DFT results

According to r2SCAN meta-GGA, InGaZnO4 (R3m) with Pb on 6.25% of the In sites (7.7×10²⁰ cm⁻³) (crystal with Ga and Zn in separate layers, periodic array of neutral dopants, at the undoped r2SCAN lattice) (remark: not checked against measurements) has an average relative change in lattice parameter for an unconstrained cell of 0.186 %, a stress-free strain along c of 0.076 %, an in-plane lattice strain (⊥ c) on relaxing the cell of 0.241 %, a relative change in lattice parameter per unit dopant concentration of 2.43 Å^3 and a theoretical strain-only band gap change ΔE_g on doping of -0.019 eV.

According to r²SCAN+rVV10, 2H-MoS2 (P63/mmc) with Te on 6.25% of the S sites (2.3×10²¹ cm⁻³) (bulk layered crystal, periodic array of neutral dopants, at the undoped r2SCAN+rVV10 lattice) (remark: not checked against measurements) has an average relative change in lattice parameter for an unconstrained cell of 1.113 %, a stress-free strain along c of 2.225 %, an in-plane lattice strain (⊥ c) on relaxing the cell of 0.558 %, a relative change in lattice parameter per unit dopant concentration of 4.83 Å^3 and a theoretical strain-only band gap change ΔE_g on doping of 0.110 eV.

According to r2SCAN meta-GGA, SiGe:Se (F-43m, N_Se = 7.3×10²⁰ cm⁻³, 3.12% of Ge sites) (ordered alloy, periodic array of neutral dopants, at the undoped r2SCAN lattice) (remark: not checked against measurements) has an average relative change in lattice parameter for an unconstrained cell of 0.109 %, a relative change in lattice parameter per unit dopant concentration of 1.49 Å^3 and a theoretical strain-only band gap change ΔE_g on doping of 0.005 eV.

At the r2SCAN meta-GGA level, GaSb:Si (F-43m, N_Si = 5.5×10²⁰ cm⁻³, 3.12% of Ga sites) (periodic array of neutral dopants, at the undoped r2SCAN+rVV10 lattice) (remark: rough, as the carriers share unlike valleys) shows an average relative change in lattice parameter for an unconstrained cell of 0.101 % and a relative change in lattice parameter per unit dopant concentration of 1.85 Å^3.

According to r2SCAN meta-GGA, AlN (P63mc) with Te on 1.39% of the N sites (6.7×10²⁰ cm⁻³) (periodic array of neutral dopants, at the undoped r2SCAN lattice, site symmetry m) (remark: not checked against measurements) has an average relative change in lattice parameter for an unconstrained cell of 0.551 %, a stress-free strain along c of 0.624 %, an in-plane lattice strain (⊥ c) on relaxing the cell of 0.514 %, a relative change in lattice parameter per unit dopant concentration of 8.26 Å^3 and a theoretical strain-only band gap change ΔE_g on doping of -0.145 eV.

According to r2SCAN meta-GGA, ZnSe (F-43m) with As on 1.56% of the Se sites (3.4×10²⁰ cm⁻³) (periodic array of neutral dopants, at the undoped r2SCAN lattice) (remark: not checked against measurements) has an average relative change in lattice parameter for an unconstrained cell of -0.007 %, a relative change in lattice parameter per unit dopant concentration of -0.21 Å^3 and a theoretical strain-only band gap change ΔE_g on doping of 0.001 eV.

According to r2SCAN meta-GGA, InGaZnO4:Y (R3m, 11.1% substitution on the Ga site, [Y] = 1.4×10²¹ cm⁻³) (crystal with Ga and Zn in separate layers, periodic array of neutral dopants, at the undoped r2SCAN lattice) (remark: not checked against measurements) has an average relative change in lattice parameter for an unconstrained cell of 0.605 %, a stress-free strain along c of 0.587 %, an in-plane lattice strain (⊥ c) on relaxing the cell of 0.614 %, a relative change in lattice parameter per unit dopant concentration of 4.44 Å^3 and a theoretical strain-only band gap change ΔE_g on doping of -0.070 eV.

At the r2SCAN meta-GGA level, AlSb:Zn (F-43m, N_Zn = 2.7×10²⁰ cm⁻³, 1.56% of Al sites) (periodic array of neutral dopants, at the undoped r2SCAN+rVV10 lattice) (remark: not checked against measurements) shows an average relative change in lattice parameter for an unconstrained cell of -0.030 %, a relative change in lattice parameter per unit dopant concentration of -1.11 Å^3 and a theoretical strain-only band gap change ΔE_g on doping of -0.001 eV.

According to r2SCAN meta-GGA, 4H-SiC (P63mc) with O on 2.78% of the Si sites (1.3×10²¹ cm⁻³) (periodic array of neutral dopants, site beside 4 C (hexagonal), at the undoped r2SCAN lattice, site symmetry m) (remark: not checked against measurements; another form is close in energy, and other methods may prefer it) has an average relative change in lattice parameter for an unconstrained cell of 0.055 %, a stress-free strain along c of -0.226 %, an in-plane lattice strain (⊥ c) on relaxing the cell of 0.195 %, a relative change in lattice parameter per unit dopant concentration of 0.41 Å^3 and a theoretical strain-only band gap change ΔE_g on doping of 0.022 eV.

According to r2SCAN meta-GGA, CdTe:P (F-43m, N_P = 2.3×10²⁰ cm⁻³, 1.56% of Te sites) (periodic array of neutral dopants, at the undoped r2SCAN+rVV10 lattice) (remark: not checked against measurements) has an average relative change in lattice parameter for an unconstrained cell of -0.179 %, a relative change in lattice parameter per unit dopant concentration of -7.91 Å^3 and a theoretical strain-only band gap change ΔE_g on doping of 0.017 eV.

According to r2SCAN meta-GGA, InGaZnO4 (R3m) with As on 11.1% of the Zn sites (1.4×10²¹ cm⁻³) (crystal with Ga and Zn in separate layers, periodic array of neutral dopants, at the undoped r2SCAN lattice, site symmetry 1) (remark: not checked against measurements; another form is close in energy, and other methods may prefer it) has an average relative change in lattice parameter for an unconstrained cell of 0.422 %, a stress-free strain along c of 0.554 %, an in-plane lattice strain (⊥ c) on relaxing the cell of 0.356 %, a relative change in lattice parameter per unit dopant concentration of 3.10 Å^3 and a theoretical strain-only band gap change ΔE_g on doping of -0.052 eV.

According to r2SCAN meta-GGA, InAlP2:Cd (P-4m2, [Cd] = 3.4×10²⁰ cm⁻³, 3.12% of In sites) (ordered alloy, periodic array of neutral dopants, at the undoped r2SCAN lattice) (remark: not checked against measurements) has an average relative change in lattice parameter for an unconstrained cell of -0.009 %, a stress-free strain along c of 0.192 %, an in-plane lattice strain (⊥ c) on relaxing the cell of -0.110 %, a relative change in lattice parameter per unit dopant concentration of -0.27 Å^3 and a theoretical strain-only band gap change ΔE_g on doping of -0.011 eV.

At the r²SCAN+rVV10 level, 2H-MoS2 (P63/mmc) with V on 3.12% of the Mo sites (5.8×10²⁰ cm⁻³) (bulk layered crystal, periodic array of neutral dopants, at the undoped r2SCAN+rVV10 lattice) (remark: not checked against measurements) shows an average relative change in lattice parameter for an unconstrained cell of -0.179 %, a stress-free strain along c of -0.723 %, an in-plane lattice strain (⊥ c) on relaxing the cell of 0.093 %, a relative change in lattice parameter per unit dopant concentration of -3.11 Å^3 and a theoretical strain-only band gap change ΔE_g on doping of -0.041 eV.